PET-MAD-S 1.6 (machine-learned potential) gives MgZrIrAl (space group F-43m) (keeping the MgZrIrIn lattice) a lowest zone-centre optic mode frequency (negative when imaginary) of 101.2 cm⁻¹.
SevenNet-0 (machine-learned potential) gives Ba$_4$Cu (space group Pm-3m) (keeping the Ba$_4$Pt lattice) a lowest zone-centre optic mode frequency (negative when imaginary) of 38.99 cm⁻¹.
PBEsol predicts that SrAgIn$_2$Sn (space group I4mm) has a lowest zone-centre optic mode frequency (negative when imaginary) of 47.91 cm⁻¹, a phonon resistivity ρ$_{ph}$ perpendicular to c at T = 300 K of 11.30 μΩ·cm, a c-axis electron-phonon resistivity at 300 K of 59.69 μΩ·cm, an EPC constant λ of 0.242 and a mean free path l$_e$ of conduction electrons at 300 K of 18.15 nm.
PBEsol predicts that ZrIn6 (space group Fm-3m) has a lowest zone-centre optic mode frequency (negative when imaginary) of 15.52 cm⁻¹ and a mean free path l$_e$ of conduction electrons at 300 K of 4.164 nm.
PBEsol predicts that NbWMo$_4$ (space group Cmmm) has a lowest zone-centre optic mode frequency (negative when imaginary) of 156.5 cm⁻¹, an EPC constant λ of 0.293 and a mean free path l$_e$ of conduction electrons at 300 K of 15.83 nm.
HSE06 predicts that Cu$_2$CdSiSSe$_3$ (space group Cm) has a lowest zone-centre optic mode frequency (negative when imaginary) of 52.29 cm⁻¹.
PET-OMat-S+D3(BJ) (machine-learned potential) predicts that antiperovskite Ca$_3$SnO (space group Pm-3m) ((110)-plane biaxial strain: +2.25%, cell clamped out of plane) has a lowest zone-centre optic mode frequency (negative when imaginary) of 100.3 cm⁻¹.
PET-OMAD-S (machine-learned potential) predicts that CaSiN2 (space group I-42d) has a lowest zone-centre optic mode frequency (negative when imaginary) of 160.1 cm⁻¹.
HSE06 gives Cs$_4$AuHCl$_2$ (space group P2/m) a lowest zone-centre optic mode frequency (negative when imaginary) of 24.50 cm⁻¹.
PET-OMat-S+D3(BJ) (machine-learned potential) gives SrSnN$_2$ (space group I-42d) a lowest zone-centre optic mode frequency (negative when imaginary) of 117.4 cm⁻¹.
rigid-ion Morse (force field) predicts that ilmenite-type zinc tin trioxide (+2.4% [0001] uniaxial strain) has a lowest zone-centre optic mode frequency (negative when imaginary) of 118.8 cm⁻¹.
PBEsol predicts that ordered HgS$_{0.5}$Te$_{0.5}$ (space group P3m1) has a lowest zone-centre optic mode frequency (negative when imaginary) of 15.76 cm⁻¹.
PBEsol gives InGa3P4 (space group P3m1) (-1.2% biaxial strain in the (10-10) plane) a lowest zone-centre optic mode frequency (negative when imaginary) of 48.23 cm⁻¹.
r2SCAN predicts that GeBiF$_5$ (space group C2/c) has a lowest zone-centre optic mode frequency (negative when imaginary) of -155.9 cm⁻¹, a mean high-frequency relative permittivity of 2.853 and a static refractive index n(0) averaged over directions of 1.689.
PET-OMat-S (machine-learned potential) predicts that TaC (space group P-62m) has a lowest zone-centre optic mode frequency (negative when imaginary) of 113.7 cm⁻¹.
PET-OMat-S+D3(BJ) (machine-learned potential) predicts that Te$_2$As$_2$S (space group R-3m) has a lowest zone-centre optic mode frequency (negative when imaginary) of 50.54 cm⁻¹.
PBEsol gives ZrCdZn$_2$ (space group F-43m) a lowest zone-centre optic mode frequency (negative when imaginary) of 119.9 cm⁻¹.
r2SCAN gives silver indium disulfide (space group Pmn2$_1$) a lowest zone-centre optic mode frequency (negative when imaginary) of 10.85 cm⁻¹.
EAM (force field) predicts that Co$_3$Al (space group Fm-3m) has a lowest zone-centre optic mode frequency (negative when imaginary) of 200.8 cm⁻¹.
Measurements on MgCO3 (R-3c) find a thermal conductivity of 5.83 W/(m K) (magnesite, polycrystal, 298 K), a thermal conductivity of 5.83 W/(m K) (magnesite, polycrystal, 298 K, average over crystal orientations) and a thermal conductivity of 5.84 W/(m K) (magnesite, 293 K). PBEsol gives calcite-type magnesium carbonate a lowest zone-centre optic mode frequency (negative when imaginary) of 213.2 cm⁻¹, an average lattice thermal conductivity at 300 K of 15.72 W/(m·K), an in-plane (⊥ c) lattice thermal conductivity at 300 K of 15.72 W/(m·K), a c-axis lattice thermal conductivity at 300 K of 15.73 W/(m·K) and an isotropic average of the lattice thermal conductivity tensor at 300 K in the absence of isotopic disorder of 16.06 W/(m·K).
PBEsol predicts that YGaAs$_2$ (space group P-4m2) has a lowest zone-centre optic mode frequency (negative when imaginary) of 38.09 cm⁻¹.
PBEsol predicts that Zr$_2$As$_2$O (space group C2/m) has a lowest zone-centre optic mode frequency (negative when imaginary) of 90.01 cm⁻¹.
PBEsol gives ordered Mg$_{0.25}$Cd$_{0.75}$S$_{0.5}$Se$_{0.5}$ (space group R3m) ((0001) biaxial strain, ε = +2%) a lowest zone-centre optic mode frequency (negative when imaginary) of -38.93 cm⁻¹.
PBEsol predicts that Ge4Se3Te (space group Cmmm) has a lowest zone-centre optic mode frequency (negative when imaginary) of -85.94 cm⁻¹.